formula; symmetry; system; method; remark; ionization potential [eV]
monoclinic Lu₂O₃(100) slab; C2/m; film thickness 17.9 Å; r2SCAN; -; 5.5
BaAsF; Cmcm; (001) surface, 6.5 Å film; HISS+SOC; doubtful: this k-mesh is coarse for a metal; 3.4
AgCsS₃(100) slab; C2/c; film thickness 11.2 Å; SCAN+rVV10; -; 5.0
Ga₃InSe₃S; Pm; two-dimensional crystal, number of layers: 2; HSE06+D3; doubtful; 6.3
LaH₂I; R3̄m; two-dimensional crystal, 1 monolayer; r²SCAN+rVV10; -; 6.3
SrO₃(100) slab; Aea2; film thickness 8.8 Å; r²SCAN+D3(BJ); -; 4.3
SrO₂(010) slab; C2/c; film thickness 3.8 Å; HISS; -; 6.2
VCoO₄(100) slab; Cmcm; film thickness 8.1 Å; HISS; -; 7.8
AlLiRb₂F₆(112̄0) slab; P3̄m1; film thickness 8.8 Å; sX-LDA; -; 9.6
TaTlRa₂O₆(110) slab; Fm3̄m; film thickness 9.0 Å; PBEsol; doubtful: the cell isn't fully relaxed; 5.5
PdPS; Pbcn; two-dimensional crystal, 1 monolayer; HISS; -; 6.8
Zn₂BeSSe₂(100) slab; Imm2; film thickness 3.8 Å; r2SCAN; -; 6.0
ordered W₀.₄Mo₀.₆S₂; Cm; two-dimensional crystal, number of layers: 2; HISS+SOC; doubtful; 6.0
SnHgS(010) slab; P2₁/m; film thickness 9.9 Å; HSEsol; -; 4.3
Li2CdGeS4; Pmn21; (110) surface, 10.2 Å film; PBEsol; -; 5.9
wurtzite AlP(112̄0) slab; P6₃mc; film thickness 11.6 Å; LDA; -; 5.9